Calculated properties

Q: What does r2SCAN+rVV10 give for RbSrPS4 [P21/m]?
A: The quadrupole coupling size (Sr) is 28.0 MHz, the highest NQR line (Sr) is 4.55 MHz, the field gradient Vzz (P) is 0.83 ×10²¹ V/m² and the field gradient's asymmetry (P) is 0.12.

Task: estimate the DFT (r2SCAN) result for TiRuRh2 [P4/mmm].
Answer: quadrupole coupling size (Ru) 4.78 MHz, highest NQR line (Ru) 1.44 MHz, field gradient Vzz (Rh) -3.47 ×10²¹ V/m² and field gradient's asymmetry (Rh) 0.93

Q: What does DFT (r2SCAN) give for TiZn2In [#123]?
A: The quadrupole coupling size (Zn) is 13.4 MHz, the highest NQR line (Zn) is 4.01 MHz, the field gradient Vzz (In) is 13.0 ×10²¹ V/m², the field gradient's asymmetry (In) is 0.00, the quadrupole coupling size (In) is 243 MHz and the highest NQR line (In) is 40.5 MHz.

Q: What does DFT (r2SCAN) give for BaPdSi4 [#12]?
A: The quadrupole coupling size (Pd) is 44.5 MHz and the highest NQR line (Pd) is 12.3 MHz.

Q: What does DFT (r2SCAN) give for LaIrGeO [#129]?
A: The quadrupole coupling size (Ge) is 15.9 MHz, the highest NQR line (Ge) is 2.65 MHz, the field gradient Vzz (O) is 0.52 ×10²¹ V/m², the field gradient's asymmetry (O) is 0.00, the quadrupole coupling size (O) is 0.322 MHz and the highest NQR line (O) is 0.097 MHz.

Task: estimate the DFT (r2SCAN) result for BiZnF5 [#15].
Answer: quadrupole coupling size (Zn) 14.3 MHz and highest NQR line (Zn) 3.86 MHz

Task: estimate the r2SCAN+rVV10 result for KLiMgBr4 [P21/m].
Answer: quadrupole coupling size (Li) 0.058 MHz, highest NQR line (Li) 0.029 MHz, field gradient Vzz (Mg) -1.28 ×10²¹ V/m², field gradient's asymmetry (Mg) 0.31, quadrupole coupling size (Mg) 6.17 MHz and highest NQR line (Mg) 1.82 MHz

Task: estimate the r2SCAN+U result for Ba2CaPuO6 [C2/m].
Answer: quadrupole coupling size (Ca) 0.609 MHz and highest NQR line (Ca) 0.128 MHz

Task: estimate the DFT (r2SCAN) result for La3GaO [P4/mmm].
Answer: quadrupole coupling size (O) 1.31 MHz and highest NQR line (O) 0.392 MHz

Q: What does DFT (r2SCAN) give for Sr2Pt4GaAl3 [#115]?
A: The quadrupole coupling size (Ga) is 3.74 MHz and the highest NQR line (Ga) is 1.87 MHz.

Task: estimate the r2SCAN+rVV10 result for C9H10ClN3O5Ru [#2].
Answer: quadrupole coupling size (Cl) 27.7 MHz and highest NQR line (Cl) 13.8 MHz

Task: estimate the DFT (r2SCAN) result for Sr2Pd5As4 [#69].
Answer: quadrupole coupling size (As) 42.1 MHz and highest NQR line (As) 23.8 MHz

Task: estimate the DFT (r2SCAN) result for CoPa2ZrS5 [#36].
Answer: quadrupole coupling size (Zr) 11.6 MHz and highest NQR line (Zr) 3.48 MHz

Task: estimate the DFT (r2SCAN) result for Rb2CaBe2S4 [#12].
Answer: quadrupole coupling size (Ca) 4.08 MHz, highest NQR line (Ca) 0.870 MHz, field gradient Vzz (Be) -0.38 ×10²¹ V/m², field gradient's asymmetry (Be) 0.11, quadrupole coupling size (Be) 0.480 MHz and highest NQR line (Be) 0.241 MHz

Q: What does DFT (r2SCAN) give for BaIrZn2Sn [#123]?
A: The quadrupole coupling size (Zn) is 44.2 MHz, the highest NQR line (Zn) is 13.2 MHz, the field gradient Vzz (Sn) is -34.8 ×10²¹ V/m² and the field gradient's asymmetry (Sn) is 0.00.

Q: What does DFT (r2SCAN) give for CaCu2SiS4 [#121]?
A: The quadrupole coupling size (Cu) is 15.2 MHz, the highest NQR line (Cu) is 7.58 MHz, the field gradient Vzz (Si) is 0.085 ×10²¹ V/m², the field gradient's asymmetry (Si) is 0.00, the field gradient Vzz (S) is 9.19 ×10²¹ V/m² and the field gradient's asymmetry (S) is 0.79.